| crystal | space group | theory | result | observed |
|---|---|---|---|---|
| Nb$_{3}$Mo$_{2}$ | I4/mmm | PET-OMAD-S (machine-learned potential) | elastic tensor component C$_{44}$ 40.94 GPa; Hill-averaged Poisson ratio 0.367; aggregate compressional wave velocity V$_{P}$ 5.251 km s⁻¹; transverse sound velocity v$_{t}$ of the polycrystalline aggregate 2.404 km s⁻¹; θ$_{D}$ from the mean sound velocity 316.6 K | Nb0.6Mo0.4 (alloy, bcc, Im-3m): Debye temperature 371 K (calorimetric) |
| Co$_{2}$NiGe$_{2}$ | R3m | PET-OMat-S (machine-learned potential) | elastic tensor component C$_{44}$ 43.70 GPa; Hill-averaged Poisson ratio 0.362; aggregate compressional wave velocity V$_{P}$ 5.068 km s⁻¹; transverse sound velocity v$_{t}$ of the polycrystalline aggregate 2.356 km s⁻¹; θ$_{D}$ from the mean sound velocity 343.1 K | - |
| HfRuCoZn | F-43m | HSE06 | elastic tensor component C$_{44}$ 80.34 GPa; Hill-averaged Poisson ratio 0.325; aggregate compressional wave velocity V$_{P}$ 4.928 km s⁻¹; transverse sound velocity v$_{t}$ of the polycrystalline aggregate 2.511 km s⁻¹; θ$_{D}$ from the mean sound velocity 344.9 K | - |
| HfPtZnCu | I$\bar{4}$m2 | PET-MAD-S 1.6 (machine-learned potential) | elastic tensor component C$_{44}$ 60.94 GPa; Hill-averaged Poisson ratio 0.398 | - |
| YLuVAsO8 | I-4m2 | LDA+U | elastic tensor component C$_{44}$ 57.72 GPa; frequency of the highest optical mode at Γ in the computed cell 927.2 cm^-1; formation energy referenced to the I$\bar{4}$m2 phases of Y$_{2}$VAsO$_{8}$ and Lu$_{2}$VAsO$_{8}$ 6.908 meV/atom; Hill-averaged Poisson ratio 0.330; aggregate compressional wave velocity V$_{P}$ 6.391 km s⁻¹; transverse sound velocity v$_{t}$ of the polycrystalline aggregate 3.219 km s⁻¹ | - |
| TaWMo$_{2}$N$_{4}$ | P$\bar{3}$m1 | SevenNet-0 (machine-learned potential) | elastic tensor component C$_{44}$ 85.87 GPa; Hill-averaged Poisson ratio 0.363; aggregate compressional wave velocity V$_{P}$ 6.543 km s⁻¹; transverse sound velocity v$_{t}$ of the polycrystalline aggregate 3.036 km s⁻¹; θ$_{D}$ from the mean sound velocity 465.1 K | - |
| Hf$_{2}$ZnN | R$\bar{3}$m | PET-MAD-S 1.6 (machine-learned potential) | elastic tensor component C$_{44}$ 94.20 GPa; Hill-averaged Poisson ratio 0.211; aggregate compressional wave velocity V$_{P}$ 4.696 km s⁻¹; transverse sound velocity v$_{t}$ of the polycrystalline aggregate 2.841 km s⁻¹; θ$_{D}$ from the mean sound velocity 375.6 K | - |
| Nb$_{2}$In | I4/mmm | PET-OMat-S (machine-learned potential) | elastic tensor component C$_{44}$ 73.85 GPa; Hill-averaged Poisson ratio 0.295; aggregate compressional wave velocity V$_{P}$ 4.926 km s⁻¹; transverse sound velocity v$_{t}$ of the polycrystalline aggregate 2.657 km s⁻¹; θ$_{D}$ from the mean sound velocity 327.4 K | - |
| Zn₄SSeTe₂ | I4̄2m | PET-OMAD-S (machine-learned potential) | elastic tensor component C$_{44}$ 33.93 GPa; frequency of the highest optical mode at Γ in the computed cell 277.1 cm^-1; Hill-averaged Poisson ratio 0.296; aggregate compressional wave velocity V$_{P}$ 4.147 km s⁻¹; transverse sound velocity v$_{t}$ of the polycrystalline aggregate 2.231 km s⁻¹; θ$_{D}$ from the mean sound velocity 256.2 K | - |
| NbAuAl$_{2}$ | P4/mmm | MACE-MPA-0 (machine-learned potential) | elastic tensor component C$_{44}$ 30.61 GPa; Hill-averaged Poisson ratio 0.412; aggregate compressional wave velocity V$_{P}$ 4.716 km s⁻¹; transverse sound velocity v$_{t}$ of the polycrystalline aggregate 1.827 km s⁻¹; θ$_{D}$ from the mean sound velocity 243.2 K | - |
| CaCuSiGe$_{2}$ | I4mm | PET-OMat-S (machine-learned potential) | elastic tensor component C$_{44}$ 35.69 GPa; Hill-averaged Poisson ratio 0.372 | - |
| Mg$_{2}$Y$_{3}$In | P$\bar{3}$m1 | MACE-MPA-0 (machine-learned potential) | elastic tensor component C$_{44}$ 24.94 GPa; Hill-averaged Poisson ratio 0.257; aggregate compressional wave velocity V$_{P}$ 4.480 km s⁻¹; transverse sound velocity v$_{t}$ of the polycrystalline aggregate 2.563 km s⁻¹; θ$_{D}$ from the mean sound velocity 282.2 K | - |